First-principles data

DFT (LDA) predicts that trigonal Cd2MgSeTe2 (P3m1, No. 156) (remark: doubtful) has an orientationally averaged electronic relative permittivity ε_r,∞ of 7.785 and a mean long-wavelength refractive index of 2.790.
MS0 gives tetragonal intermetallic Rh3Cu (P4/mmm, No. 123) an average DOS within approximately ±0.2 eV of the Fermi level of 0.862 states/eV per atom.
PET-OMAD-S (machine-learned potential) gives rhombohedral cadmium zinc sulfide (CdZn6S7) (R3m, No. 160) a volume of 19.9 Å^3/atom.
DFT-PBEsol gives monoclinic CaCdO6SrTe (Cm, No. 8) an orientationally averaged effective hole mass (harmonic average) of 1.378 m_e.
DFT-PBEsol gives tetragonal N3O4Si2Y3 (I-4m2, No. 119) (remark: without LO-TO splitting) a maximum zone-center phonon frequency (no LO-TO splitting) of 978 cm⁻¹.
DFT (r2SCAN) predicts that orthorhombic intermetallic Sr3In4 (Immm, No. 71) has a formation energy per atom of -0.56 eV/atom.
DFT-PBEsol gives rhombohedral trinickel carbide (+1% uniaxial strain along [11-20]) a calculated band gap of 0.00 eV.
hybrid DFT (HSE06) predicts that orthorhombic intermetallic LaZn4In (Cmmm, No. 65) has an average DOS within approximately ±0.2 eV of the Fermi level of 0.232 states/eV per atom, a G_VRH of 44.00 GPa, an E_VRH of 108.7 GPa, a Poisson's ratio (Hill) of 0.236, a speed of sound (longitudinal, polycrystalline) of 4.214 km/s and a polycrystalline transverse sound velocity of 2.479 km/s.
DFT-PBEsol gives trigonal intermetallic MgIr2Sn2 (P-3m1, No. 164) a resistivity–mean free path product in the basal plane of 11.27 10⁻¹⁶ Ω m², a ρ × λ parallel to the c axis of 19.54 10⁻¹⁶ Ω m², a Poisson's ratio (Hill) of 0.320, a speed of sound (longitudinal, polycrystalline) of 4.328 km/s, a polycrystalline transverse sound velocity of 2.227 km/s and a Θ_D (elastic) of 280.0 K.
r²SCAN+D3(BJ) gives trigonal F2O6P2Zr (P-3m1, No. 164) (remark: doubtful) an orientationally averaged effective hole mass (harmonic average) of 2.215 m_e.
hybrid DFT (HSE06) gives cubic Laves phase Co2Yb a net spin moment of 1.01 μB per atom.
HSE12s predicts that orthorhombic cesium silver copper telluride (Cs2AgCuTe2) (Amm2, No. 38) has a volume of 36.7 Å^3/atom.
sX-LDA predicts that MoSi2-type PdTi2 has an average DOS within approximately ±0.2 eV of the Fermi level of 0.557 states/eV per atom and an average v_F of 4.783 10⁵ m/s.
DFT (LDA) predicts that cubic intermetallic Mg2HgSn (Fm-3m, No. 225) has a speed of sound (longitudinal, polycrystalline) of 3.344 km/s, a polycrystalline transverse sound velocity of 1.653 km/s and a Θ_D (elastic) of 199.7 K.
DFT (r2SCAN) predicts that trigonal tantalum ruthenium vanadium nitride (TaRuVN3) (P3, No. 143) has a formation energy per atom of -0.61 eV/atom.
DFT-PBEsol predicts that cubic ordered Nb0.75Ta0.25 (Fm-3m, No. 225) has a lowest zone-center optical phonon frequency (negative if imaginary) of 143.9 cm⁻¹ and an electron mean free path (EMFP) at 300 K of 2.904 nm.